{"formula": "a free-standing (101) film of 6 cation layers cut from tetragonal (P42/nmc) HfO2", "case": "indexed on a 3.6 × 3.6 × 5.2 Å cell, bare, doped with 1 Nb for Hf and 1 N for O per 45 Å² cell, dopants in the outermost cation layer", "xc": "PBEsol on r2SCAN+rVV10 geometries", "remark": "not checked against measurements; the doped film is only metastable", "solution energy (taking up monoclinic NbON and giving off monoclinic HfO2) [eV per Nb]": 0.274, "change on doping in the vacuum-level step (face near the dopants minus far face) [eV]": -0.08}